Simulation summary

Q: What does EV93 give for the tetragonal CdK2SiTe4(100) surface [I-42m, #121] (t_film = 12.7 Å)?
A: The electron affinity is 3.35 eV.

Q: What does vdW-DF give for the rhombohedral ordered CdS0.8Se0.2(11-20) surface [R-3m, #166] (t_film = 5.8 Å) (remark: doubtful: it includes the strain energy of another functional's geometry)?
A: The surface energy is 0.71 J/m2.

Q: What does DFT-r2SCAN give for Pb substituting for In (site 3 of 5) in In5Ga2P7 [P1] (1 in 10)?
A: The lattice constant a is 4.095 Å, the lattice constant b is 7.081 Å, the lattice constant c is 12.41 Å, the mean distance from the doped site to its 4 nearest neighbours is 2.698 Å and the change in volume per atom is 1.788 %.

Task: estimate the HISS result for hexagonal delafossite CuYO2.
Answer: calculated smallest direct gap 4.665 eV

Task: estimate the r²SCAN+SOC result for the Mg_Ca[0] defect in tetragonal Ag3MgCa4 [P4/mmm, #123] (supercell of 32 atoms).
Answer: density of states within about 0.4 eV of the Fermi level 0.663 states/eV per atom

Q: What does DFT-PBEsol give for triclinic Pd2CuPt3Rh3Ti3 [P-1, #2]?
A: The volume is 14.1 Å³/atom.

Task: estimate the DFT-HSE06 result for tetragonal ScYN2 [I4_1/amd, #141].
Answer: lattice constant a 4.716 Å, lattice constant c 9.331 Å, density 5.182 g/cm³, mean distance to the nearest neighbour 2.277 Å and shortest distance between two atoms 2.250 Å

Task: estimate the SCAN+rVV10 result for the S_O defect (site 2 of 6) in monoclinic LaCa4B3O10 [Cm, #8] (1 out of 20).
Answer: calculated widest gap near the Fermi level 4.585 eV and calculated gap between filled and empty levels 4.585 eV

Task: estimate the DFT-PBEsol result for the S_Se defect (2-fold site) in a sheet of GaSe2 (1 out of 48).
Answer: lattice constant a 3.802 Å, lattice constant b 7.653 Å, height between the outermost atoms 3.015 Å, mean distance from the doped site to its 2 nearest neighbours 2.227 Å and change in area per atom -0.174 %

Q: What does vdW-DF-C09 give for the tetragonal CoFeLaB2(100) surface [I-4m2, #119] (t_film = 7.3 Å) (remark: doubtful: it includes the strain energy of another functional's geometry)?
A: The surface energy is 2.74 J/m2.

Task: estimate the DFT-HSE06 result for the triclinic La6CN2(110) surface [P-1, #2] (t_film = 12.4 Å) (remark: doubtful: it includes the strain energy of another functional's geometry).
Answer: surface energy 0.75 J/m2

Q: What does MACE-MPA-0 (machine-learned potential) give for GdZnSn2 [P4/nmm]?
A: The elastic constant C44 is 33.45 GPa, the Poisson's ratio (Hill average) is 0.272, the longitudinal speed of sound in a polycrystal is 3.757 km/s, the transverse speed of sound in a polycrystal is 2.104 km/s and the elastic Debye temperature is 242.2 K.